First-principles data

| Formula | Symmetry | Case | Functional | Remark | Result |
|---|---|---|---|---|---|
| a-InGaZnO4 cooled at a rate of 270 × 10¹² K/s | - | hydroxyl's O at interstitial H (charge -1; with two electrons trapped on metals) | LAK ΔSCF on r2SCAN geometries | a learned potential made the glass; without the cell's charged background, about 0.2 eV higher per unit of positive charge; some sites may ionize in a larger cell; some sites aren't minima in HSE06; most sites include a lasting rearrangement of the glass; most sites are probably less stable than at charge +1 | core-level O 1s binding-energy shift (relative to its element's mean in the defect-free film, mean over the 5 sites where it's bonded to 1 In and 2 Zn) 1.33 eV |
| the reaction CH2CHO* + O* → CH2CO* + OH* on Pt(111) | - | - | RPBE//rev-vdW-DF2 | - | activation barrier from the separately adsorbed reactants 1.06 eV |
| HfB2 | P6/mmm | W on Hf's site, rich limits set by the pure elements or spontaneous vacancies, ignoring other compounds | r²SCAN | not checked against measurements; may not be converged with the cell's size | solution energy (Hf-rich, W from bulk W) 2.98 eV; solution energy (B-rich, W from bulk W) -0.23 eV |
| formation of PtH(CH3)2(OH)(CO)2 from Pt(CH3)2(CO)2 and H2O by gas-phase oxidative addition | - | - | transition-state theory with Eckart tunneling on r2SCAN-D4//ωB97X-D3(BJ) | the same calculation in ωB97M-V missed its lab check on rates; may be far slower at low pressure | log10 of the rate constant in cm³ molecule⁻¹ s⁻¹ (100 °C, high-pressure limit) -48.9; log10 of the rate constant in cm³ molecule⁻¹ s⁻¹ (200 °C, high-pressure limit) -41.5; log10 of the rate constant in cm³ molecule⁻¹ s⁻¹ (300 °C, high-pressure limit) -36.6; log10 of the rate constant in cm³ molecule⁻¹ s⁻¹ (400 °C, high-pressure limit) -33.1 |
| (0001)-oriented AlN with three-quarters of a monolayer of fluorine atoms, referenced to the topmost aluminum layer | - | C atom (bonded to 3 H and Si, and to Al of the surface; one of 2 alike) of intact adsorbed SiMe3Cl, areal coverage of 1.00 per square nanometer | r2SCAN ΔSCF on r2SCAN+rVV10 geometries | its lab check passed, but had no case like this; the slab has an unscreened polarization field; the slab's own field lowers the top's lines by roughly 0.55 eV against the substrate's; at best metastable, as a reacted form is lower; a bond of the surface opens | core-level C 1s binding energy (from the vacuum level of the adsorbate-free surface, calibrated to one measured line) 290.80 eV |
| clean rutile TiO2(110) slab | - | ordered monolayer of the thiol C6HF5S (R-SH → RS* + H*, R = pentafluorophenyl, H* on a surface anion), surface density 2.09 molecules per nm², 2 in each cell | rev-vdW-DF2 | sensitive to the slab's thickness | mean number of bonds to the surface 1.5 per molecule; mean bond length from the molecule's S to the surface's Ti 2.42 Å; bond length from the molecule's F to the surface's Ti 2.45 Å |
| amorphous Ga-Zn-O with Ga:Zn = 5:1 | - | O atom (bonded to 2 Ga and 1 Zn; 3.17 Å from the defect) at an O vacancy (charge 0; the missing O was bonded to 2 Ga and 1 Zn; nearest metals Ga at 1.3 Å, Zn at 1.8 Å, Ga at 2.4 Å, Ga at 2.9 Å and Zn at 3.5 Å) | r²SCAN | such values missed their lab check; a learned potential made the glass | quadrupole coupling C_Q of ¹⁷O 4.86 MHz; field-gradient asymmetry η 0.35 |
| gaseous CoMe | - | name: methylcobalt | binary-encounter-Bethe (BEB) theory on G0W0 levels//ωB97X-D3(BJ) | not checked against measurements | total electron-impact ionization cross section at 8 eV 0.0602 Å²; total electron-impact ionization cross section at 10 eV 0.392 Å²; total electron-impact ionization cross section at 12 eV 0.937 Å²; total electron-impact ionization cross section at 15 eV 1.91 Å²; total electron-impact ionization cross section at 20 eV 3.51 Å²; total electron-impact ionization cross section at 30 eV 5.67 Å² |